Computed values

## amorphous Hf70Ti17Al13 oxide
r²SCAN results
remark: a learned potential made the glass
static dielectric constant: 19.7

## glassy Si₀.₆Al₀.₂B₀.₂O₀.₅₅₄N₀.₈₃₁
r²SCAN results
remark: a learned potential made the glass
static dielectric constant: 6.97

## glassy Si₆₀C₄₀ (ρ = 2.342 g/cm³)
r²SCAN results
remark: a learned potential made the glass
static dielectric constant: 15.7

## glassy Si₀.₆₇Al₀.₃₃O₁.₂₂₃N₀.₄₀₈
r²SCAN results
remark: a learned potential made the glass
static dielectric constant: 6.32

## glassy As₂₃Sb₂₃Se₅₄ (at.%)
r²SCAN results
remark: a learned potential made the glass
static dielectric constant: 17.2

## glassy (Y₂O₃)₀.₄₄(Al₂O₃)₀.₃₁(Ta₂O₅)₀.₂₅
r²SCAN results
remark: a learned potential made the glass
static dielectric constant: 15.9

## amorphous Hf83Zr12La5 oxide
r²SCAN results
remark: a learned potential made the glass
static dielectric constant: 21.0

## amorphous Si50Al36Ti14 oxide
r²SCAN results
remark: a learned potential made the glass
static dielectric constant: 6.44

## amorphous Hf0.61Ti0.21La0.18O1.91
r²SCAN results
remark: a learned potential made the glass
static dielectric constant: 21.7

## glassy La₂O₃–Al₂O₃ (89 mol% La₂O₃, 11 mol% Al₂O₃)
r²SCAN results
remark: a learned potential made the glass
static dielectric constant: 25.5

## glassy (SiO₂)₀.₈₇₆(P₂O₅)₀.₀₆₇(Y₂O₃)₀.₀₅₆
r²SCAN results
remark: a learned potential made the glass
static dielectric constant: 5.04

## glassy (HfO₂)₀.₅₄(SiO₂)₀.₂₄(SrO)₀.₁₁(ZrO₂)₀.₁₁
r²SCAN results
remark: a learned potential made the glass
static dielectric constant: 14.4

## glassy As₇Sb₉Se₈₄ (at.%)
r²SCAN results
remark: a learned potential made the glass
static dielectric constant: 11.0

## glassy (Ga₂O₃)₀.₂₈₅(SnO₂)₀.₅₅₆(ZnO)₀.₁₁₉(Al₂O₃)₀.₀₄
r²SCAN results
remark: a learned potential made the glass
static dielectric constant: 13.4

## amorphous Ta51Zn29Nb20 oxide
r²SCAN results
remark: a learned potential made the glass
static dielectric constant: 18.5

## amorphous La58Hf29Y13 oxide
r²SCAN results
remark: a learned potential made the glass
static dielectric constant: 22.9